Simulation summary

compound	space group	system	experiment	theory	remark	bulk modulus K [GPa]
Co4 Cu1 Pd1	P$\bar{6}$, No. 174	-	-	DFT-PBEsol	-	217
Cr1 Pb1 Pt6	P4/mmm, No. 123	-	-	MACE-MPA-0 (machine-learned potential)	-	201
Ag2 S1 Si1 Te3 Zn1	P1, No. 1	-	-	DFT-PBEsol	-	54
MgZrS2	P63/mmc	on the lattice of MgZrSe2	-	DFT-PBEsol	-	56
Gd3In5O12	Ia-3d	-	-	DFT-r2SCAN	-	141
Zn6S5Te	R3	-	-	Stillinger-Weber (force field)	-	78
Mo1 Ru1 Si1	P$\bar{6}$m2, No. 187	lattice parameters set to MoRuGe values	-	DFT-PBEsol	-	224
Mo2 Si2 Ti1 Zr1	Pmn2$_{1}$, No. 31	lattice parameters set to HfZrMo$_{2}$Si$_{2}$ values	-	PET-MAD-S 1.6 (machine-learned potential)	-	147
HgInPS	R3m	on the lattice of HgInPSe	-	DFT-r2SCAN	-	47
Al2 Au2 Sc3 Zn2	Cm, No. 8	-	-	DFT-PBEsol	-	101
B2 TiRu	Pm$\bar{3}$m, No. 221	-	-	HISS	-	256
Ca1 H1 Mn1 P1	P6$_{3}$mc, No. 186	-	-	SevenNet-l3i5 (machine-learned potential)	not the ground state	40
Ta5Ir4Pd	P4/mmm	-	-	PET-MAD-S 1.6 (machine-learned potential)	-	222
C12H10Br2CdN2O4	P-1	-	-	rVV10	-	17
Co4 Ir1 Ni2	R3m, No. 160	-	-	PET-OMat-S (machine-learned potential)	-	203
half-Heusler NbIrGe	F-43m	-	-	DFT-PBEsol	-	208
Ga1 Hf1 Mn1	I4mm, No. 107	-	-	MACE-MPA-0 (machine-learned potential)	doubtful: it relaxed to a cell whose proportions differ from the given one's by over 8%	79
Co1 O1 Te1	P4/nmm, No. 129	-	-	PET-OMat-S (machine-learned potential)	doubtful: it relaxed to a cell whose proportions differ from the given one's by over 8%	47
Fe1 Ga3 La4 O12	P$\bar{1}$, No. 2	-	-	DFT-r2SCAN	-	179
Ba1 O6 Sr1 Ta2	P4/mmm, No. 123	-	-	MACE-MPA-0 (machine-learned potential)	-	171
Cs2Cd2PBi	P4mm	-	-	DFT (LDA)	-	29
Cr2 Ta1 Ti4 W2	C2/m, No. 12	-	-	DFT-PBEsol	-	185
Ir1 O4 Ti1	Pmmm, No. 47	-	-	DFT-PBEsol	-	265
Al1 Ir1 Zr1	P$\bar{6}$2m, No. 189	-	-	DFT-PBEsol	-	178
Ag4 Be2 Ge1 Se8 Si1	Amm2, No. 38	-	-	PET-MAD-S 1.6 (machine-learned potential)	-	56
Rh7 Zn1	Fm$\bar{3}$m, No. 225	-	-	GFN1-xTB (tight binding)	-	169
Hg1 S1 Si1	P3m1, No. 156	-	-	r²SCAN+rVV10	-	27
Zr6ZnBi2	P-62m	-	-	DFT-r2SCAN	-	108
O12 Ta1 Ti5	C2/m, No. 12	-	-	PET-OMat-S (machine-learned potential)	-	209
Ag1 Cu2 Ni1	P2/m, No. 10	-	-	DFT (LDA)	-	187
davemaoite (CaSiO$_{3}$)	Pm$\bar{3}$m, No. 221	-	bulk modulus 232 GPa (perovskite, X-ray diffraction compression)	AFQMC	-	248
Mo2 Nb4 Ta3	P$\bar{3}$m1, No. 164	lattice parameters set to Nb$_{4}$W$_{3}$Mo$_{2}$ values	-	DFT-PBEsol	-	243